When monoclinic La₄AlGa₃ (C2/m) is calculated with PBEsol, the bulk modulus is 61 GPa. We ran r2SCAN on Pb_Al in tetragonal HfFePdAl (I-4m2) (1/8 substitution) and found that its density of states N(E) averaged over approximately E_F ± 0.4 eV is 0.570 states/eV per atom, its net spin magnetization integrated over the cell is 0.000 Bohr magnetons and its maximum site-projected spin moment is 2.049 Bohr magnetons. When a sheet of InGaSe2 (P3m1) (3 layers) is calculated with PET-OMat-S+D3(BJ) (machine-learned potential), the cleavage energy E_cl is 0.32 J/m2. We ran r2SCAN on monoclinic Mg₂Cd₂Zn₄AsTe₇ (Cm) (dopants far apart) and found that its defect pairing energy (negative when pairing is favourable) is -0.039 eV. When a thin film exposing the (001) face of PaCl₄ (about 8 Å thick, with iodine in place of the outermost chlorine) is calculated with r2SCAN, the maximum site-projected spin moment is 1.012 Bohr magnetons. We ran HISS on rhombohedral W₃Mo₃Al₂(10-10) (R32) (8.1 Å thick film) and found that its workfunction is 4.40 eV. When the (010) surface of AuAlS2 (P2/c) (14.1 Å film) is calculated with LDA, the conduction band minimum below the vacuum level is 4.23 eV. We ran r²SCAN+D3(BJ)-ATM on neutral V_In (site 1 of 4) in monoclinic In₄Ga₃AlP₈ (Pm) (supercell of 32 atoms) and found that its maximum site-projected spin moment is 0.461 Bohr magnetons. When tetragonal HfZrAg(110) (P4/mmm) (9.0 Å thick film) is calculated with HSE06, the calculated E_gap is 0.00 eV. When Si_C (site 4 of 4) in trigonal Ta₂TiC₃ (P-3m1) (1/24 substitution) is calculated with HSE12, the density of states N(E) averaged over approximately E_F ± 0.4 eV is 0.219 states/eV per atom. We ran PBEsol on monoclinic AuAlSeS (Cm) (remark: doubtful) and found that its hole effective mass m_h* harmonically averaged over directions is 0.562 m_e. When Nb_U in tetragonal Cs₂US₄ (I4/mmm) (1/5 substitution) is calculated with M05, the maximum site-projected spin moment is 0.102 Bohr magnetons. When L12 YbAl₃(111) (9.7 Å thick film) is calculated with r²SCAN+D3(BJ)+SOC, the density of states N(E) averaged over approximately E_F ± 0.2 eV is 1.943 states/eV per atom. When monoclinic InAlGa₂P₃As (Pm) is calculated with GFN1-xTB (tight binding), the arithmetic mean of the Voigt and Reuss shear moduli is 31.92 GPa, the isotropic Young's modulus in the Voigt–Reuss–Hill (VRH) scheme is 83.01 GPa, the energy of mixing ΔE_mix (reference states: InGa₃P₃As and InAl₃P₃As, both in space group Pm) is -29.74 meV atom⁻¹, the polycrystalline Poisson's ratio ν (Hill average) is 0.300, the Vickers hardness H_V from an empirical formula is 4.820 GPa and the isotropic aggregate V_P is 5.253 km s⁻¹. We ran r2SCAN on tetragonal NbMoN(100) (P4/nmm) (12.3 Å thick film) and found that its average nearest-neighbour interatomic distance is 2.120 Å, its z_max − z_min of the slab's atomic positions is 10.83 Å and its shortest interatomic contact is 1.983 Å. We ran PBEsol on a neutral Sn vacancy (next to 2 Ge and 2 Sn) in Sn3Ge7Si2 (C2) (36-atom cell, from the pure elements) and found that its ΔE_f is 1.20 eV. When monoclinic CuNiO₂(100) (C2/m) (12.1 Å thick film) is calculated with TASK, the magnetization M is 0.69 μB/atom. We ran r2SCAN on the (100) surface of SrRuSn3 (I4mm) (7.2 Å film) and found that its workfunction is 3.94 eV. When Ti3Al (I4/mmm) is calculated with r²SCAN-L (remark: doubtful: it includes the strain energy of another functional's geometry), the enthalpy of formation is -0.27 eV/atom. In the lab, Ti3Al (ε) shows a formation enthalpy of -110 kJ/mol. When trigonal NbW₄Mo(11-20) (P3m1) (4.5 Å thick film) is calculated with r²SCAN+SOC, the density of states N(E) averaged over approximately E_F ± 0.2 eV is 1.043 states/eV per atom. We ran HSE03+SOC on cubic MgLaAgIn(110) (F-43m) (7.7 Å thick film) and found that its workfunction is 3.51 eV. When the (11-20) surface of K6AsBi (P-6m2) (8.9 Å film) is calculated with HSE06, the conduction band minimum below the vacuum level is 2.60 eV. When a thin film exposing the (110) face of Cu₄Al (~12 Å slab cut parallel to the {210} planes of the cubic parent structure) is calculated with HISS, the density of states N(E) averaged over approximately E_F ± 0.2 eV is 0.229 states/eV per atom. When a two-dimensional crystal of monoclinic In₈Te₂Se₃S₃ (Cm) (layer count 1) is calculated with LDA (remark: doubtful), the conduction band minimum below the vacuum level is 4.35 eV.